Relaxed structures from a DFT study of the etch step SF6(g) → 2 F (each on 1 Si) + SF4 (near the surface, with no covalent bond to it), with the surface's Si-Si parted (SF6 breaking its S-F bond) on bare Si(111), with adatoms and rest atoms (2×2)

They can include metastable forms and reference structures, such as a clean host or a free molecule. Learned potentials proposed many of the starting structures, and made any amorphous part.

A slab (H12Si75), relaxed in r2SCAN+rVV10 with the first 36 atoms held:
87
Lattice="13.3149 0 0 -6.6574 11.531 0 0 0 30" pbc="T T F"
H 2.221 0.004 6
H 8.894 0.004 6.002
H 5.542 1.939 6.002
H 12.199 1.91 6.002
H 2.236 3.848 6.002
H 8.879 3.847 6
H -1.115 5.782 6.002
H 5.541 5.754 6.002
H -4.421 7.691 6.002
H 2.221 7.691 6
H -1.116 9.598 6.002
H 5.543 9.626 6.002
Si 2.219 0 7.497
Si 8.877 0 7.497
Si -1.11 1.922 7.497
Si 5.548 1.922 7.497
Si 2.219 3.844 7.497
Si 8.877 3.844 7.497
Si -1.11 5.766 7.497
Si 5.548 5.766 7.497
Si -4.438 7.687 7.497
Si 2.219 7.687 7.497
Si -1.11 9.609 7.497
Si 5.548 9.609 7.497
Si 0 0 8.282
Si 6.657 0 8.282
Si 3.329 1.922 8.282
Si 9.986 1.922 8.282
Si 0 3.844 8.282
Si 6.657 3.844 8.282
Si -3.329 5.766 8.282
Si 3.329 5.766 8.282
Si 0 7.687 8.282
Si 6.657 7.687 8.282
Si -3.329 9.609 8.282
Si 3.329 9.609 8.282
Si 0.071 0.002 10.626
Si 3.294 1.862 10.626
Si 9.952 1.984 10.625
Si 6.73 3.845 10.625
Si 9.952 5.706 10.625
Si 3.295 5.828 10.626
Si 0.071 7.689 10.626
Si 3.294 9.549 10.625
Si -3.363 9.672 10.626
Si 6.658 0.002 10.666
Si 0.001 3.845 10.666
Si 6.658 7.689 10.666
Si 11.096 0.001 11.065
Si 4.44 3.844 11.064
Si -2.218 7.688 11.065
Si 4.455 0.001 11.516
Si 1.102 1.937 11.517
Si 7.76 1.91 11.516
Si -2.202 3.845 11.516
Si 1.103 5.753 11.516
Si 7.76 5.781 11.516
Si 4.455 7.689 11.516
Si 1.102 9.624 11.516
Si 7.76 9.598 11.517
Si 11.1 0.006 13.333
Si 4.439 3.85 13.331
Si -2.216 7.694 13.332
Si 4.296 0.004 13.92
Si 1.184 1.801 13.92
Si 7.84 2.049 13.919
Si 10.954 3.848 13.919
Si 7.841 5.645 13.919
Si 1.181 5.892 13.92
Si 4.297 7.692 13.92
Si 1.183 9.489 13.919
Si -5.475 9.736 13.92
Si 8.986 0.003 14.447
Si 12.154 1.833 14.447
Si 5.495 2.019 14.446
Si 2.328 3.847 14.446
Si 5.496 5.677 14.446
Si -1.163 5.863 14.447
Si -4.329 7.691 14.446
Si -1.161 9.521 14.447
Si 5.495 9.706 14.447
Si 2.22 0.003 15.032
Si 8.878 3.847 15.03
Si 2.22 7.691 15.029
Si 11.097 0.004 15.73
Si 4.441 3.847 15.727
Si -2.218 7.691 15.73

A slab (F6H12SSi75), relaxed in r2SCAN+rVV10 with the first 36 atoms held:
94
Lattice="13.3149 0 0 -6.6574 11.531 0 0 0 30" pbc="T T F"
H 2.221 0.004 6
H 8.894 0.004 6.002
H 5.542 1.939 6.002
H 12.199 1.91 6.002
H 2.236 3.848 6.002
H 8.879 3.847 6
H -1.115 5.782 6.002
H 5.541 5.754 6.002
H -4.421 7.691 6.002
H 2.221 7.691 6
H -1.116 9.598 6.002
H 5.543 9.626 6.002
Si 2.219 0 7.497
Si 8.877 0 7.497
Si -1.11 1.922 7.497
Si 5.548 1.922 7.497
Si 2.219 3.844 7.497
Si 8.877 3.844 7.497
Si -1.11 5.766 7.497
Si 5.548 5.766 7.497
Si -4.438 7.687 7.497
Si 2.219 7.687 7.497
Si -1.11 9.609 7.497
Si 5.548 9.609 7.497
Si 0 0 8.282
Si 6.657 0 8.282
Si 3.329 1.922 8.282
Si 9.986 1.922 8.282
Si 0 3.844 8.282
Si 6.657 3.844 8.282
Si -3.329 5.766 8.282
Si 3.329 5.766 8.282
Si 0 7.687 8.282
Si 6.657 7.687 8.282
Si -3.329 9.609 8.282
Si 3.329 9.609 8.282
Si 0.072 0.002 10.626
Si 3.294 1.862 10.626
Si 9.953 1.985 10.626
Si 6.729 3.846 10.625
Si 9.952 5.705 10.626
Si 3.294 5.829 10.625
Si 0.071 7.689 10.626
Si 3.295 9.549 10.625
Si -3.363 9.671 10.626
Si 6.659 0.002 10.666
Si 0.001 3.845 10.667
Si 6.659 7.689 10.667
Si 11.097 0.001 11.065
Si 4.439 3.845 11.062
Si -2.219 7.688 11.065
Si 4.455 0.001 11.516
Si 1.103 1.937 11.518
Si 7.761 1.911 11.516
Si -2.202 3.845 11.518
Si 1.103 5.754 11.516
Si 7.76 5.781 11.518
Si 4.455 7.689 11.516
Si 1.103 9.624 11.516
Si 7.761 9.598 11.518
Si 11.101 0.008 13.332
Si 4.439 3.857 13.33
Si -2.216 7.694 13.333
Si 4.299 0.006 13.918
Si 1.185 1.802 13.921
Si 7.839 2.048 13.919
Si 10.954 3.849 13.922
Si 7.842 5.646 13.922
Si 1.182 5.892 13.92
Si 4.298 7.693 13.919
Si 1.185 9.49 13.918
Si -5.474 9.736 13.922
Si 8.987 0.004 14.443
Si 12.154 1.833 14.449
Si 5.493 2.024 14.434
Si 2.329 3.848 14.448
Si 5.497 5.679 14.449
Si -1.162 5.864 14.448
Si -4.327 7.691 14.449
Si -1.16 9.522 14.444
Si 5.495 9.708 14.448
Si 2.224 0.004 15.031
Si 8.877 3.845 15.032
Si 2.222 7.69 15.027
Si 11.093 0.003 15.729
Si 4.441 3.844 15.727
Si -2.214 7.695 15.73
F 6.485 0.34 17.048
F 0.925 9.982 17.486
F -1.099 10.318 18.35
F 8.279 0.373 18.369
S 0.262 11.109 18.364
F 6.255 0.708 19.231
F 0.695 10.35 19.67

A slab (F6H12SSi75), relaxed in r2SCAN+rVV10 with the first 36 atoms held:
94
Lattice="13.3149 0 0 -6.6574 11.531 0 0 0 30" pbc="T T F"
H 2.221 0.004 6
H 8.894 0.004 6.002
H 5.542 1.939 6.002
H 12.199 1.91 6.002
H 2.236 3.848 6.002
H 8.879 3.847 6
H -1.115 5.782 6.002
H 5.541 5.754 6.002
H -4.421 7.691 6.002
H 2.221 7.691 6
H -1.116 9.598 6.002
H 5.543 9.626 6.002
Si 2.219 0 7.497
Si 8.877 0 7.497
Si -1.11 1.922 7.497
Si 5.548 1.922 7.497
Si 2.219 3.844 7.497
Si 8.877 3.844 7.497
Si -1.11 5.766 7.497
Si 5.548 5.766 7.497
Si -4.438 7.687 7.497
Si 2.219 7.687 7.497
Si -1.11 9.609 7.497
Si 5.548 9.609 7.497
Si 0 0 8.282
Si 6.657 0 8.282
Si 3.329 1.922 8.282
Si 9.986 1.922 8.282
Si 0 3.844 8.282
Si 6.657 3.844 8.282
Si -3.329 5.766 8.282
Si 3.329 5.766 8.282
Si 0 7.687 8.282
Si 6.657 7.687 8.282
Si -3.329 9.609 8.282
Si 3.329 9.609 8.282
Si 0.071 0.002 10.626
Si 3.293 1.862 10.626
Si 9.952 1.984 10.626
Si 6.728 3.846 10.626
Si 9.951 5.705 10.625
Si 3.294 5.829 10.625
Si 0.071 7.688 10.625
Si 3.294 9.549 10.625
Si -3.364 9.672 10.626
Si 6.658 0.002 10.666
Si 0.001 3.845 10.667
Si 6.658 7.689 10.667
Si 11.096 0.001 11.064
Si 4.438 3.845 11.064
Si -2.219 7.688 11.062
Si 4.454 0.001 11.516
Si 1.102 1.937 11.518
Si 7.76 1.91 11.516
Si -2.203 3.845 11.517
Si 1.102 5.754 11.517
Si 7.759 5.781 11.517
Si 4.454 7.689 11.517
Si 1.102 9.624 11.514
Si 7.76 9.598 11.518
Si 11.101 0.007 13.332
Si 4.44 3.852 13.332
Si -2.221 7.688 13.33
Si 4.296 0.004 13.92
Si 1.183 1.802 13.922
Si 7.839 2.048 13.92
Si 10.953 3.848 13.921
Si 7.84 5.645 13.92
Si 1.181 5.893 13.922
Si 4.295 7.692 13.921
Si 1.182 9.489 13.916
Si -5.475 9.736 13.923
Si 8.986 0.002 14.44
Si 12.153 1.833 14.449
Si 5.494 2.02 14.441
Si 2.328 3.847 14.448
Si 5.495 5.677 14.448
Si -1.163 5.862 14.448
Si -4.329 7.69 14.449
Si -1.164 9.517 14.435
Si 5.494 9.706 14.449
Si 2.222 0.003 15.033
Si 8.876 3.846 15.03
Si 2.218 7.693 15.031
Si 11.092 0.002 15.731
Si 4.441 3.844 15.73
Si -2.215 7.694 15.728
F 0.251 10.841 17.102
F 7.313 1.467 17.484
F 5.295 0.621 17.899
S 6.763 0.27 18.349
F 1.574 11.446 18.788
F -0.443 10.602 19.205
F 6.618 1.228 19.586

A slab (F6H12SSi75), relaxed in r2SCAN+rVV10 with the first 36 atoms held:
94
Lattice="13.3149 0 0 -6.6574 11.531 0 0 0 30" pbc="T T F"
H 2.221 0.004 6
H 8.894 0.004 6.002
H 5.542 1.939 6.002
H 12.199 1.91 6.002
H 2.236 3.848 6.002
H 8.879 3.847 6
H -1.115 5.782 6.002
H 5.541 5.754 6.002
H -4.421 7.691 6.002
H 2.221 7.691 6
H -1.116 9.598 6.002
H 5.543 9.626 6.002
Si 2.219 0 7.497
Si 8.877 0 7.497
Si -1.11 1.922 7.497
Si 5.548 1.922 7.497
Si 2.219 3.844 7.497
Si 8.877 3.844 7.497
Si -1.11 5.766 7.497
Si 5.548 5.766 7.497
Si -4.438 7.687 7.497
Si 2.219 7.687 7.497
Si -1.11 9.609 7.497
Si 5.548 9.609 7.497
Si 0 0 8.282
Si 6.657 0 8.282
Si 3.329 1.922 8.282
Si 9.986 1.922 8.282
Si 0 3.844 8.282
Si 6.657 3.844 8.282
Si -3.329 5.766 8.282
Si 3.329 5.766 8.282
Si 0 7.687 8.282
Si 6.657 7.687 8.282
Si -3.329 9.609 8.282
Si 3.329 9.609 8.282
Si 0.071 0.001 10.626
Si 3.294 1.861 10.625
Si 9.952 1.984 10.626
Si 6.729 3.846 10.625
Si 9.951 5.705 10.626
Si 3.295 5.828 10.625
Si 0.071 7.689 10.626
Si 3.294 9.549 10.625
Si -3.363 9.672 10.626
Si 6.658 0.002 10.667
Si 0.001 3.846 10.666
Si 6.658 7.69 10.667
Si 11.096 0 11.064
Si 4.439 3.844 11.062
Si -2.219 7.688 11.065
Si 4.455 0.001 11.517
Si 1.102 1.937 11.515
Si 7.76 1.91 11.516
Si -2.203 3.845 11.517
Si 1.103 5.754 11.515
Si 7.76 5.781 11.516
Si 4.455 7.689 11.517
Si 1.102 9.624 11.517
Si 7.76 9.598 11.518
Si 11.1 0.006 13.332
Si 4.45 3.851 13.329
Si -2.215 7.695 13.332
Si 4.297 0.005 13.921
Si 1.184 1.803 13.918
Si 7.84 2.048 13.92
Si 10.955 3.848 13.92
Si 7.842 5.647 13.919
Si 1.183 5.891 13.918
Si 4.297 7.692 13.921
Si 1.184 9.489 13.921
Si -5.474 9.736 13.922
Si 8.988 0.003 14.447
Si 12.154 1.834 14.444
Si 5.497 2.019 14.448
Si 2.335 3.847 14.433
Si 5.498 5.678 14.448
Si -1.162 5.863 14.444
Si -4.327 7.691 14.448
Si -1.16 9.521 14.448
Si 5.495 9.707 14.448
Si 2.22 0.006 15.032
Si 8.877 3.847 15.028
Si 2.22 7.688 15.031
Si 11.1 0.007 15.729
Si 4.437 3.847 15.728
Si -2.215 7.688 15.73
F 0.331 3.872 16.999
F -1.822 3.862 17.57
F -0.461 2.274 18.333
S -0.464 3.847 18.367
F -0.461 5.421 18.39
F 0.898 3.833 19.152
F -1.254 3.823 19.724
